Relaxed structures from a DFT study of an O vacancy near the interface of Al2O3 on In-terminated InP(001)

They can include metastable forms and reference structures, such as a clean host or a free molecule. Learned potentials proposed many of the starting structures, and made any amorphous part.

A reaction's end (Al58H3In56O97P48, charge +1), relaxed in r2SCAN:
262
Lattice="11.8136 0 0 0 11.8136 0 0.3338 0.4991 31.6408" pbc="T T T"
O 7.989 10.911 0.04
In 0.522 0.118 0.083
In 9.009 3.07 0.173
In 11.524 6.321 0.213
In 2.82 3.309 0.273
In 6.123 0.039 0.376
In 8.937 9.261 0.909
In 2.967 9.084 0.99
P 4.561 4.773 1.548
P 7.427 1.778 1.695
P 10.304 4.658 1.71
P 7.324 7.503 1.736
P 1.562 1.708 1.822
P 1.384 7.424 1.859
P 10.666 10.788 1.873
P 4.589 10.651 1.993
In 5.918 3.278 3.147
In 8.981 0.318 3.212
In 11.842 3.197 3.192
In 3.086 6.075 3.226
In 8.849 6.115 3.248
In 0.066 9.119 3.33
In 3.006 0.324 3.374
In 5.987 8.998 3.355
P 4.555 1.783 4.738
P 1.561 4.625 4.686
P 7.395 4.653 4.735
P 10.372 7.588 4.713
P 7.513 10.575 4.678
P 10.381 1.785 4.752
P 4.438 7.595 4.779
P 1.577 10.569 4.792
In 6.013 0.23 6.171
In 11.859 0.256 6.193
In 3.017 3.188 6.218
In 8.892 3.215 6.231
In 0.083 6.128 6.165
In 5.955 6.133 6.23
In 8.935 9.094 6.202
In 3.017 9.102 6.278
P 1.535 1.712 7.684
P 7.445 1.706 7.698
P 4.477 4.664 7.702
P 10.404 4.682 7.676
P 1.519 7.607 7.694
P 7.438 7.633 7.678
P 4.522 10.596 7.688
P 10.399 10.577 7.676
In 8.927 6.161 9.148
In 3.013 0.237 9.16
In 8.927 0.229 9.165
In 5.961 3.188 9.165
In 11.864 3.188 9.156
In 3.003 6.138 9.166
In 5.967 9.1 9.17
In 11.854 9.093 9.159
P 4.477 1.723 10.642
P 10.402 1.703 10.647
P 1.506 4.686 10.637
P 7.447 4.684 10.624
P 4.495 7.598 10.639
P 1.51 10.58 10.63
P 7.448 10.567 10.644
P 10.394 7.616 10.654
In 5.986 0.263 12.096
In 2.984 3.21 12.087
In 8.929 3.212 12.088
In 5.985 6.144 12.138
In 11.857 6.139 12.149
In 2.963 9.056 12.059
In 8.903 9.076 12.12
In 11.857 0.222 12.153
P 4.465 10.539 13.465
P 1.496 1.78 13.589
P 7.455 1.765 13.569
P 10.39 4.644 13.631
P 4.474 4.656 13.583
P 1.506 7.638 13.627
P 10.344 10.548 13.62
P 7.486 7.585 13.65
In 3.03 0.238 14.889
In 2.987 6.115 15.043
In 5.973 9.167 14.968
In 8.904 0.287 15.061
In 5.928 3.17 15.065
In 11.746 9.016 15.122
In 11.824 3.186 15.167
In 8.95 6.077 15.169
P 4.577 7.59 16.444
P 1.407 10.733 16.355
P 4.613 1.468 16.452
P 7.272 10.758 16.476
P 7.42 4.564 16.629
P 1.549 4.689 16.594
P 10.388 1.642 16.657
P 10.486 7.432 16.76
In 2.937 9.115 17.47
In 8.792 9.09 17.54
In 3 2.91 17.656
In 6.295 6.419 17.925
In 0.33 0.428 18.145
In 8.822 2.985 18.156
In 6.01 0.342 18.44
O 1.443 7.951 18.376
In 0.5 6.128 18.484
O 7.256 8.091 18.6
O 1.445 2.044 18.819
O 7.751 1.389 19.141
O 4.373 3.31 19.164
H 9.581 4.018 19.317
O 2.579 10.163 19.32
O 8.567 10.204 19.384
O 3.255 5.97 19.693
O 4.274 0.673 19.759
Al 1.229 8.984 19.765
O 5.543 10.207 19.787
O 5.98 5.824 19.936
Al 7.061 9.285 19.902
O 0.608 4.606 19.979
Al 4.505 4.823 19.991
O 11.318 9.319 20.008
O 11.506 11.766 20.085
Al 1.045 2.934 20.276
Al 10.046 10.637 20.299
Al 3.906 10.836 20.306
Al 4.317 2.229 20.736
O 11.719 6.983 20.697
Al 7.902 1.423 20.939
O 6.192 2.189 21.125
O 11.346 2.471 21.107
O 2.211 8.343 21.112
Al 2.996 6.806 21.167
O 2.525 2.925 21.252
O 9.504 0.427 21.354
O 7.109 8.232 21.383
Al 0.348 5.515 21.472
Al 6.117 6.723 21.48
O 4.679 4.025 21.589
Al 10.905 8.343 21.553
Al 11.34 0.773 21.716
O 8.461 3.049 21.716
O 9.515 9.655 21.71
O 3.121 10.663 21.988
O 7.192 11.894 22.025
Al 6.626 3.689 22.125
O 4.471 6.906 22.134
Al 10.166 3.28 22.22
O 2.046 5.652 22.192
O 4.207 1.188 22.338
O 10.817 4.907 22.447
O 1.145 0.893 22.575
Al 3.012 4.074 22.596
O 6.816 5.475 22.553
Al 2.112 9.275 22.628
O 9.801 7.397 22.672
Al 8.404 8.545 22.698
O 0.28 9.147 22.667
Al 5.89 1.061 22.777
Al 8.792 11.374 22.88
Al 2.795 12.143 22.985
O 10.773 11.553 23.431
O 10.852 2.411 23.63
O 6.41 2.684 23.573
O 1.56 3.722 23.786
Al 10.007 5.976 23.779
O 2.818 8.117 23.787
O 4.11 4.737 23.899
O 8.452 9.947 23.89
O 8.676 0.978 24.008
Al 1.007 2.04 23.997
Al 3.721 6.56 24.002
O 7.564 7.698 24.047
Al 11.74 10.212 24.039
Al 6.823 6.169 24.23
O 1.74 10.348 24.264
O 6.08 0.439 24.538
O 2.734 1.232 24.538
O 11.634 6.338 24.602
Al 10.298 1.015 24.752
Al 7.298 1.734 24.75
O 5.239 6.947 24.83
Al 1.131 5.127 24.873
H 10.652 3.397 25.125
O 6.746 4.791 25.315
Al 8.129 8.926 25.324
Al 2.354 8.983 25.261
O 12.01 1.317 25.386
Al 5.019 4.37 25.352
O 2.56 5.994 25.38
O 10.954 9.513 25.436
O 6.334 9.575 25.593
O 9.418 7.526 25.745
Al 8.488 4.25 25.764
Al 11.342 7.713 25.876
O 10.324 3.674 26.009
Al 6.055 11.257 26.006
Al 3.644 1.327 26.064
O 7.964 2.54 26.113
O 4.636 2.843 26.132
Al 5.357 8.218 26.111
O 9.694 12.146 26.346
O 1.211 8.296 26.387
O 3.683 8.793 26.372
O 1.1 4.255 26.45
O 4.539 11.762 26.733
O 4.512 5.246 26.929
O 8.571 9.658 26.925
Al 10.241 10.445 26.932
Al 0.703 0.937 26.993
Al 2.637 5.081 27.14
O 11.091 6.514 27.237
O 6.57 7.42 27.196
O 2.348 1.41 27.306
Al 11.518 3.623 27.325
Al 9.322 6.612 27.256
O 12.023 11.14 27.265
O 6.928 12.139 27.311
O 8.588 5.038 27.396
Al 8.462 1.275 27.481
Al 2.574 8.079 27.741
Al 4.81 3.594 27.894
O 11.482 1.986 27.998
O 1.936 6.412 28.113
Al 5.578 6.279 28.216
Al 7.647 8.812 28.274
O 3.084 3.773 28.359
O 4.174 7.501 28.458
O 10.802 9.393 28.452
Al 5.385 12.13 28.505
O 4.878 2.031 28.627
O 6.163 4.577 28.604
Al 12.105 6.149 28.601
O 6.066 9.643 28.576
O 8.618 2.638 28.685
O 8.839 7.435 28.684
Al 0.39 10.353 28.811
Al 3.057 1.887 28.946
Al 7.899 4.206 28.868
O 11.742 4.435 28.877
O 1.984 9.499 28.853
O 9.251 12.073 28.909
O 3.687 11.91 29.321
Al 10.636 1.243 29.41
Al 5.16 8.512 29.536
Al 10.004 8.372 29.707
O 11.483 7.11 29.848
O 8.457 9.52 29.766
O 6.128 7.058 29.878
Al 8.093 11.209 29.942
O 11.77 11.722 29.905
Al 3.022 10.472 29.961
O 6.481 11.993 29.958
O 1.73 2.133 30.133
Al 0.599 3.494 30.255
O 8.135 4.795 30.573
O 10.906 2.496 30.721
O 4.159 9.318 30.684
H 4.289 2.973 30.876
O 1.326 4.734 31.256
O 2.111 10.812 31.413
O 10.373 8.45 31.452
In 6.825 6.202 31.613

A reaction's end (Al58H3In56O97P48, charge +1), relaxed in HSE06:
262
Lattice="11.8136 0 0 0 11.8136 0 0.3338 0.4991 31.6408" pbc="T T T"
In 0.485 0.086 0.015
O 7.907 10.724 0.031
In 9.007 3.058 0.242
In 2.726 3.295 0.246
In 11.493 6.288 0.178
In 6.115 11.742 0.397
In 2.942 9.021 0.885
In 8.937 9.165 0.943
P 4.521 4.709 1.547
P 7.411 1.704 1.685
P 10.309 4.648 1.734
P 7.295 7.422 1.734
P 1.516 1.657 1.789
P 1.37 7.391 1.827
P 10.646 10.737 1.853
P 4.54 10.565 1.969
In 5.9 3.219 3.138
In 8.975 0.263 3.218
In 11.837 3.157 3.2
In 3.07 6.05 3.216
In 2.977 0.282 3.342
In 8.829 6.071 3.268
In 5.966 8.945 3.344
In 0.063 9.087 3.32
P 4.526 1.735 4.72
P 10.367 1.748 4.748
P 1.55 4.601 4.681
P 7.371 4.603 4.733
P 10.359 7.564 4.707
P 7.486 10.533 4.669
P 4.422 7.559 4.778
P 1.56 10.542 4.785
In 5.997 0.203 6.168
In 11.851 0.233 6.199
In 3.01 3.165 6.212
In 8.884 3.185 6.233
In 0.071 6.107 6.166
In 5.944 6.102 6.232
In 8.925 9.072 6.201
In 3.009 9.081 6.273
P 1.526 1.698 7.683
P 7.429 1.684 7.694
P 4.465 4.642 7.703
P 10.393 4.663 7.673
P 1.51 7.591 7.691
P 7.428 7.611 7.675
P 4.509 10.576 7.687
P 10.385 10.56 7.678
In 3.01 0.231 9.164
In 8.92 0.222 9.171
In 5.959 3.177 9.171
In 11.863 3.183 9.16
In 2.999 6.131 9.17
In 8.925 6.151 9.152
In 5.966 9.09 9.172
In 11.854 9.086 9.162
P 4.472 1.72 10.647
P 10.397 1.704 10.648
P 1.503 4.684 10.644
P 7.443 4.68 10.628
P 4.489 7.599 10.642
P 1.507 10.579 10.633
P 10.392 7.613 10.655
P 7.439 10.566 10.65
In 5.983 0.269 12.11
In 2.986 3.213 12.099
In 8.934 3.22 12.099
In 5.987 6.151 12.142
In 2.971 9.07 12.073
In 8.911 9.086 12.124
In 11.862 0.234 12.157
In 11.863 6.151 12.161
P 4.459 10.561 13.491
P 1.498 1.789 13.602
P 7.456 1.778 13.577
P 4.477 4.667 13.588
P 10.395 4.66 13.64
P 7.488 7.602 13.648
P 1.517 7.654 13.639
P 10.349 10.566 13.622
In 3.028 0.264 14.931
In 5.985 9.187 14.977
In 8.915 0.309 15.069
In 5.939 3.197 15.076
In 3.004 6.133 15.059
In 11.772 9.061 15.131
In 11.842 3.217 15.182
In 8.957 6.105 15.173
P 1.401 10.775 16.406
P 4.624 1.51 16.475
P 4.605 7.607 16.457
P 7.281 10.787 16.481
P 7.42 4.612 16.64
P 1.558 4.726 16.615
P 10.388 1.679 16.664
P 10.492 7.477 16.748
In 2.954 9.134 17.457
In 8.813 9.138 17.553
In 3.032 2.969 17.688
In 6.324 6.463 17.982
In 0.303 0.493 18.204
In 8.813 3.02 18.16
O 1.484 7.97 18.383
In 6.035 0.381 18.457
In 0.471 6.189 18.494
O 7.293 8.134 18.626
O 1.482 2.082 18.822
O 7.701 1.489 19.194
O 4.409 3.364 19.201
H 9.557 4.054 19.326
O 2.682 10.158 19.322
O 8.617 10.261 19.377
O 3.367 6.052 19.739
O 4.326 0.715 19.797
Al 1.305 9.02 19.764
O 5.626 10.284 19.822
Al 7.125 9.332 19.925
O 0.669 4.663 19.974
Al 4.568 4.871 20.034
O 6.063 5.85 20.007
O 11.416 9.387 20.008
O 11.474 11.853 20.126
Al 1.079 2.981 20.275
Al 10.089 10.685 20.335
Al 3.968 10.868 20.329
O 11.693 6.983 20.654
Al 4.319 2.278 20.76
Al 7.894 1.532 20.993
O 11.351 2.546 21.031
O 2.236 8.352 21.126
O 6.187 2.294 21.226
O 2.57 2.995 21.244
Al 3.061 6.841 21.225
O 9.462 0.532 21.369
O 7.133 8.281 21.41
Al 0.379 5.552 21.475
Al 6.151 6.776 21.546
Al 10.934 8.36 21.507
O 4.707 4.115 21.646
O 9.562 9.583 21.629
Al 11.299 0.879 21.825
O 8.457 3.161 21.791
O 3.157 10.675 21.996
Al 10.211 3.345 22.18
Al 6.629 3.801 22.218
O 2.074 5.682 22.203
O 4.517 6.979 22.215
O 7.225 12.083 22.169
O 4.19 1.241 22.367
O 1.184 0.935 22.54
O 10.852 4.961 22.485
Al 3.057 4.134 22.61
Al 2.114 9.29 22.63
O 6.828 5.587 22.701
O 9.818 7.42 22.677
Al 8.459 8.612 22.675
O 0.299 9.094 22.669
Al 5.86 1.179 22.818
Al 8.863 11.633 22.994
Al 2.788 12.146 22.985
O 10.749 11.522 23.286
O 10.943 2.311 23.443
O 6.339 2.815 23.701
O 1.651 3.704 23.793
Al 10.167 6.133 23.841
O 2.822 8.165 23.831
O 8.377 10.105 23.787
O 4.17 4.815 23.95
Al 1.003 2.041 23.965
Al 11.679 10.223 23.961
Al 3.756 6.637 24.129
O 7.596 7.812 24.093
O 8.727 1.218 24.157
O 1.692 10.411 24.206
H 9.093 4.813 24.315
Al 6.706 6.365 24.381
O 11.84 6.335 24.511
O 6.049 0.499 24.58
O 2.72 1.2 24.554
Al 7.229 1.78 24.829
Al 1.218 5.08 24.869
O 5.201 7.117 25.018
Al 10.253 1.607 25.059
Al 2.342 9.117 25.24
Al 7.821 9.208 25.174
Al 5.156 4.26 25.29
O 6.869 4.879 25.342
O 12.024 1.434 25.422
O 10.931 9.43 25.36
O 2.6 5.984 25.456
O 9.634 6.987 25.452
O 6.169 9.668 25.616
Al 11.448 7.646 25.78
Al 8.508 4.085 25.906
O 10.175 3.288 25.959
Al 5.943 11.338 26.044
Al 3.584 1.348 26.074
O 4.67 2.788 26.123
O 7.732 2.517 26.294
O 1.232 8.306 26.319
O 3.594 9.055 26.419
O 9.661 12.187 26.417
O 1.048 4.276 26.452
Al 5.264 8.361 26.503
O 8.605 9.499 26.735
Al 10.251 10.416 26.818
O 4.472 11.823 26.796
O 4.609 5.157 26.889
Al 0.684 0.948 27.01
Al 2.676 5.093 27.131
Al 9.44 6.532 27.147
O 6.729 7.33 27.125
Al 11.416 3.571 27.222
O 11.199 6.589 27.228
O 12.02 11.127 27.183
O 2.32 1.44 27.329
O 8.743 4.956 27.439
O 6.873 12.075 27.382
Al 8.411 1.194 27.552
Al 2.517 8.119 27.644
Al 4.847 3.559 27.86
O 11.47 1.977 28.024
Al 5.71 6.161 28.072
O 1.999 6.435 28.141
O 4.302 7.498 28.089
Al 7.688 8.672 28.123
O 3.118 3.784 28.325
O 6.012 9.432 28.298
O 10.742 9.439 28.41
O 6.284 4.481 28.524
Al 5.319 12.159 28.54
Al 0.341 6.119 28.593
O 8.929 7.376 28.554
O 4.871 2.048 28.693
O 8.758 2.567 28.747
O 11.689 4.419 28.801
O 1.914 9.5 28.804
Al 0.33 10.392 28.767
Al 7.997 4.139 28.903
Al 3.032 1.928 28.953
O 9.156 12.013 28.975
O 3.64 11.919 29.326
Al 10.488 1.309 29.386
Al 5.138 8.405 29.406
Al 10.004 8.335 29.633
O 8.347 9.404 29.639
O 6.014 6.923 29.811
O 11.513 7.106 29.82
Al 2.98 10.448 29.885
Al 8.02 11.078 29.932
O 11.703 11.762 29.853
O 6.388 11.827 29.974
O 1.703 2.155 30.128
Al 0.527 3.482 30.191
O 4.113 9.228 30.524
O 8.127 4.745 30.601
O 10.858 2.509 30.732
H 4.221 3.047 30.826
O 1.255 4.732 31.194
O 10.306 8.404 31.385
O 2.086 10.772 31.352
In 6.749 6.137 31.587

A reaction's end (Al58H3In56O97P48, charge +1), relaxed in HSE06:
262
Lattice="11.8136 0 0 0 11.8136 0 0.3338 0.4991 31.6408" pbc="T T T"
In 6.417 5.714 0.016
In 0.511 0.124 0.084
O 7.91 10.843 0.111
In 8.977 3.073 0.183
In 2.736 3.355 0.24
In 11.49 6.319 0.18
In 6.09 0.018 0.454
In 8.935 9.24 0.95
In 2.933 9.081 0.985
P 4.515 4.754 1.573
P 7.415 1.774 1.717
P 10.29 4.661 1.705
P 1.544 1.724 1.808
P 7.319 7.487 1.766
P 1.357 7.417 1.851
P 10.652 10.791 1.884
P 4.546 10.626 2.034
In 8.97 0.317 3.229
In 11.824 3.201 3.195
In 5.898 3.273 3.162
In 3.059 6.081 3.236
In 8.845 6.098 3.267
In 0.054 9.115 3.334
In 2.978 0.336 3.379
In 5.976 8.988 3.374
P 4.536 1.779 4.745
P 1.543 4.625 4.691
P 7.382 4.644 4.744
P 10.362 7.587 4.719
P 7.5 10.572 4.686
P 10.375 1.784 4.758
P 4.425 7.588 4.788
P 1.559 10.571 4.793
In 5.999 0.229 6.177
In 11.848 0.256 6.202
In 3.004 3.192 6.222
In 8.885 3.211 6.237
In 0.072 6.128 6.174
In 5.945 6.129 6.237
In 8.926 9.092 6.207
In 3.008 9.106 6.276
P 1.529 1.711 7.685
P 7.438 1.702 7.698
P 4.47 4.66 7.705
P 10.397 4.679 7.677
P 1.516 7.607 7.692
P 7.432 7.628 7.679
P 4.514 10.591 7.688
P 10.39 10.574 7.679
In 8.924 6.16 9.149
In 3.01 0.237 9.158
In 8.921 0.228 9.166
In 5.958 3.186 9.165
In 11.862 3.189 9.156
In 3 6.14 9.166
In 5.965 9.099 9.168
In 11.854 9.094 9.157
P 4.477 1.719 10.637
P 10.403 1.702 10.64
P 1.509 4.682 10.634
P 7.448 4.68 10.62
P 4.496 7.598 10.635
P 10.397 7.614 10.647
P 1.512 10.578 10.625
P 7.446 10.565 10.642
In 11.862 0.224 12.143
In 5.985 0.262 12.093
In 2.987 3.204 12.084
In 8.934 3.21 12.082
In 5.99 6.144 12.128
In 11.863 6.141 12.142
In 2.971 9.061 12.056
In 8.911 9.077 12.111
P 4.466 10.544 13.466
P 1.504 1.771 13.584
P 7.464 1.76 13.558
P 4.486 4.649 13.568
P 10.401 4.642 13.618
P 1.519 7.637 13.617
P 7.495 7.584 13.634
P 10.353 10.55 13.607
In 3.032 0.237 14.903
In 5.987 9.168 14.95
In 3.005 6.109 15.025
In 8.913 0.285 15.051
In 5.945 3.172 15.051
In 8.961 6.075 15.15
In 11.771 9.033 15.104
In 11.839 3.187 15.153
P 4.639 1.47 16.44
P 4.601 7.584 16.417
P 1.409 10.737 16.373
P 7.285 10.753 16.46
P 10.395 1.648 16.639
P 7.433 4.571 16.613
P 1.571 4.684 16.574
P 10.499 7.444 16.721
In 2.958 9.103 17.434
In 8.811 9.095 17.523
In 3.034 2.915 17.642
In 6.316 6.425 17.919
In 8.816 2.971 18.143
In 0.301 0.437 18.163
In 6.033 0.336 18.43
In 0.488 6.143 18.434
O 1.491 7.931 18.36
O 7.285 8.09 18.585
O 1.501 2.008 18.779
O 7.734 1.402 19.15
O 4.397 3.298 19.164
H 9.566 4.011 19.302
O 2.683 10.113 19.304
O 8.622 10.201 19.355
O 3.328 5.975 19.686
Al 1.307 8.979 19.741
O 4.32 0.659 19.766
O 5.624 10.231 19.805
O 0.685 4.577 19.901
O 6.026 5.805 19.926
Al 7.124 9.28 19.893
Al 4.547 4.807 19.99
O 11.42 9.317 20.01
O 11.497 11.765 20.086
Al 1.098 2.898 20.231
Al 10.091 10.614 20.318
Al 3.968 10.821 20.315
O 11.704 6.915 20.627
Al 4.341 2.216 20.734
Al 7.914 1.423 20.953
O 11.382 2.434 20.99
O 6.208 2.194 21.147
O 2.233 8.312 21.108
O 2.565 2.921 21.231
Al 3.047 6.793 21.157
O 9.488 0.441 21.343
Al 0.419 5.471 21.384
O 7.131 8.22 21.368
Al 6.147 6.717 21.461
Al 10.946 8.293 21.502
O 4.71 4.028 21.595
O 9.56 9.511 21.61
O 8.484 3.063 21.709
Al 11.338 0.767 21.782
O 3.151 10.637 21.988
Al 10.225 3.214 22.108
Al 6.647 3.694 22.131
O 4.508 6.902 22.137
O 2.078 5.635 22.163
O 7.256 11.983 22.153
O 4.229 1.178 22.347
O 10.899 4.836 22.373
O 1.199 0.883 22.539
Al 3.042 4.061 22.587
O 6.85 5.486 22.556
Al 2.116 9.249 22.619
O 9.82 7.341 22.65
Al 8.453 8.553 22.657
O 0.303 9.02 22.689
Al 5.902 1.096 22.809
Al 8.902 11.544 23.001
Al 2.815 12.125 22.978
O 10.795 11.446 23.233
O 10.936 2.277 23.438
O 6.415 2.714 23.597
Al 10.12 5.884 23.623
O 1.591 3.694 23.764
O 2.855 8.117 23.792
O 8.481 10.001 23.833
Al 0.984 2.013 23.944
O 4.139 4.745 23.9
Al 3.733 6.552 24
O 7.56 7.756 24.032
Al 11.7 10.172 23.976
O 8.762 1.133 24.151
Al 6.818 6.205 24.213
O 1.712 10.327 24.234
O 2.736 1.189 24.543
O 6.09 0.462 24.591
O 11.638 6.338 24.586
Al 7.27 1.762 24.797
Al 1.119 5.081 24.834
O 5.247 6.962 24.838
Al 10.234 1.632 25.086
H 9.021 6.751 25.197
Al 2.381 9.011 25.238
O 6.801 4.826 25.31
Al 8.011 9.067 25.265
O 12.015 1.437 25.417
Al 5.055 4.384 25.356
O 2.538 5.961 25.355
O 10.921 9.443 25.406
O 6.28 9.62 25.596
O 9.211 7.506 25.825
Al 11.454 7.718 25.848
Al 8.496 4.164 25.886
O 10.16 3.325 25.968
Al 3.624 1.347 26.066
O 4.618 2.866 26.132
Al 5.34 8.226 26.127
Al 6.016 11.299 26.066
O 7.764 2.544 26.235
O 0.993 4.29 26.427
O 1.249 8.315 26.368
O 3.682 8.812 26.378
O 9.675 0.447 26.47
O 4.508 11.797 26.767
O 4.497 5.266 26.918
O 8.556 9.689 26.874
Al 10.226 10.498 26.888
Al 0.699 0.955 26.994
Al 2.59 5.087 27.099
Al 11.393 3.571 27.226
O 11.054 6.609 27.211
O 6.533 7.447 27.226
O 12.014 11.145 27.208
O 2.337 1.417 27.311
Al 9.307 6.609 27.384
O 6.889 12.108 27.41
O 8.611 5.032 27.47
Al 8.388 1.294 27.587
Al 2.565 8.093 27.739
Al 4.769 3.618 27.885
O 11.493 1.983 28.032
O 1.897 6.425 28.078
Al 5.536 6.299 28.233
O 3.035 3.792 28.31
Al 7.624 8.868 28.265
O 10.772 9.435 28.425
O 4.138 7.514 28.47
O 6.118 4.606 28.611
Al 12.07 6.138 28.571
O 6.038 9.65 28.594
Al 5.349 12.168 28.563
O 4.838 2.068 28.651
O 8.794 7.484 28.731
O 8.513 2.661 28.755
O 11.646 4.435 28.791
O 1.964 9.521 28.838
Al 0.376 10.373 28.768
Al 3.019 1.915 28.942
Al 7.83 4.221 28.937
O 9.202 12.132 29.025
O 3.654 11.936 29.342
Al 10.642 1.235 29.427
Al 5.132 8.519 29.546
Al 9.986 8.436 29.707
O 8.444 9.574 29.738
O 11.432 7.105 29.816
O 6.066 7.056 29.914
O 11.784 11.722 29.886
Al 2.992 10.49 29.963
Al 8.041 11.236 30.005
O 6.427 12.015 30.032
O 1.694 2.161 30.125
Al 0.535 3.506 30.177
O 8.069 4.812 30.63
O 10.87 2.514 30.713
O 4.121 9.329 30.682
H 4.213 3.122 30.794
O 1.255 4.762 31.175
O 10.379 8.491 31.435
O 2.095 10.824 31.422
